Task: estimate the r²SCAN+rVV10 result for the reaction MoCl5 → MoCl4* + Cl* at a full inhibitor layer of pivalic acid (bound by tBuCOOH → C5H9O2* + ½ H2; 3.9 per nm²) on TiN(100) (clean surface) (1.78 nm² supercell) (remark: an unconfirmed saddle; the reference layer relaxed to a lower form).
Answer: reacting Mo-Cl distance at the transition state 3.19 Å and reacting Cl-Ti distance at the transition state 3.55 Å

Task: estimate the r²SCAN+rVV10 result for the reaction MoCl5 → MoCl4* + Cl* at a full inhibitor layer of trimethoxy(propyl)silane (bound by Si(nPr)(OMe)3 → SiC5H13O2* + CH2O* + ½ H2; 2.0 per nm²) on bare W(110) (1.48 nm² cell) (remark: an unconfirmed saddle; the reference layer relaxed to a lower form).
Answer: reacting Mo-Cl distance at the transition state 2.96 Å, reacting Mo-W distance at the transition state 3.22 Å and reacting Cl-W distance at the transition state 3.48 Å